When triclinic NaCrGe₂Cl₈ (space group #2) is calculated with r²SCAN+U+rVV10, the formation energy from the elements is -1.22 eV/atom.